Calculated properties

compound & symmetry & case & functional & result & measured \\
\hline
CaGa2N2 & P63/mmc & - & r2SCAN & formation energy from the elements -0.8 eV atom⁻¹ & - \\
SrCa$_3$Al$_3$Si$_5$ & #25 & - & r2SCAN with the coupling to phonons & Sommerfeld constant γ from r2SCAN 18.34 mJ/(mol K²) & - \\
wurtzite AlP & - & - & an optimally tuned hybrid & calculated E$_g$ 3.0 eV & AlP (phase not stated): band gap = 2.5 eV (rounded value) \\
ZrSnO$_4$ & #65 & - & DD-r2SCANH with spin-orbit coupling & calculated E$_g$ 4.9 eV & - \\
BaCaFeN2 & C2/m & - & r2SCAN & G 25 GPa; elastic modulus 66 GPa & - \\
RhB & P-6m2 & - & r2SCAN & formation energy from the elements -0.3 eV atom⁻¹ & - \\
SrAlGeN$_3$ & #9 & - & r2SCAN+rVV10 & net spin moment 0.0 μB per atom & - \\
Sc$_6$Zr$_2$C$_6$NH & #225 & spin-orbit: if heavy & anisotropic Eliashberg theory in r2SCAN & r2SCAN superconducting critical temperature from the anisotropic Eliashberg equations with any spin–orbit coupling (SOC) correction applied 4.7 K & - \\
Ag$_6$Zn$_2$Si & #189 & - & r2SCAN & net spin moment 0.0 μB per atom & - \\
VMo$_2$ & #164 & (01-11) slab & r2SCAN & surface energy γ 3.0 J/m² & - \\
CaNb2CN2 & R-3m & - & r2SCAN & K$_0$ 237 GPa & - \\
Pd2Cu3 & P4/m & - & r2SCAN & formation energy from the elements -0.1 eV atom⁻¹ & - \\
Ca$_3$Sc$_4$O$_8$ & #166 & - & r2SCAN & G 94 GPa; elastic modulus 232 GPa & - \\
ScMg$_3$Si$_4$ & #25 & - & r2SCAN & atomic volume 18 Å³/atom & - \\
NaCaCu$_2$H$_6$ & #123 & - & phonons alone in r2SCAN, at 300 K & electron mean free path λ at 300 K (r2SCAN, with any SOC correction) 22.8 nm; intrinsic (phonon-limited) resistivity ρ at 300 K 9.73 uOhm cm & - \\
La2Nb12W3O37 & C2/m & - & r2SCAN & formation energy from the elements -2.8 eV atom⁻¹ & - \\
LaNiP & #194 & - & r2SCAN & net spin moment 0.0 μB per atom & - \\
Li$_4$Al$_2$Ti$_5$Nb$_4$O$_{25}$ & #1 & nonmagnetic calculation & r2SCAN & atomic volume 12 Å³/atom & - \\
tetragonal As$_2$O$_5$ & - & - & GLLB-SC & calculated E$_g$ (GLLB-SC) 3.93 eV & - \\
YCoC & #131 & - & r2SCAN & maximum local magnetic moment 1.31 μB; spontaneous magnetization 0.00 T; Fermi-level spin polarization magnitude 0.00 %; energy by which FM order is favored over the best competing order -61 meV per magnetic atom & - \\
TiGe$_2$O$_6$ & #58 & - & r2SCAN & formation energy from the elements -2.3 eV atom⁻¹ & - \\
LiBaGaP$_2$ & #119 & - & r2SCAN & net spin moment 0.0 μB per atom & - \\
TaZn2 & Fd-3m & (311) surface & r2SCAN+rVV10 & surface energy γ 2.5 J/m² & - \\
ScTiN$_2$ & #166 & - & r2SCAN & crystal density 4.87 g/cm^3; energy relative to competing phases -1 meV/atom; crystal binding energy relative to isolated atoms 6.64 eV atom⁻¹ & - \\